DFT results

- Pt<sub>2</sub>Mg<sub>5</sub> (space group Ibam, No. 72): r2SCAN average volume per atom 18.1 Å³/atom
- PuPaSe<sub>4</sub> (space group P4/mmm, No. 123): r2SCAN+rVV10 average volume per atom 26.3 Å³/atom
- Ru2Si (space group I4/mmm): r2SCAN average volume per atom 12.8 Å³/atom
- ReMnSr<sub>2</sub>N<sub>4</sub> (space group Pmmn, No. 59): r2SCAN average volume per atom 15.8 Å³/atom
- CsPo<sub>2</sub>O<sub>6</sub> (space group Fd-3m, No. 227): r2SCAN average volume per atom 18.1 Å³/atom
- Ta<sub>3</sub>GeN (space group Cmcm, No. 63): r2SCAN average volume per atom 14.3 Å³/atom
- Cs<sub>4</sub>GeBr<sub>6</sub> (space group R-3c, No. 167): r2SCAN+rVV10 average volume per atom 40.2 Å³/atom
- Ni<sub>4</sub>ErP<sub>2</sub> (space group P4<sub>2</sub>/mnm, No. 136): r2SCAN average volume per atom 12.5 Å³/atom
- Sn<sub>3</sub>MgBr<sub>2</sub>Cl<sub>6</sub> (space group C2/m, No. 12): r2SCAN+rVV10 average volume per atom 28.9 Å³/atom
- C<sub>14</sub>H<sub>14</sub>S<sub>2</sub> (space group P2<sub>1</sub>/c, No. 14): r2SCAN+rVV10 average volume per atom 9.7 Å³/atom
- Co<sub>2</sub>VMg (space group P4/mmm, No. 123): r2SCAN average volume per atom 13.0 Å³/atom
- AlAgLa<sub>2</sub> (space group P4/mmm, No. 123): r2SCAN average volume per atom 27.6 Å³/atom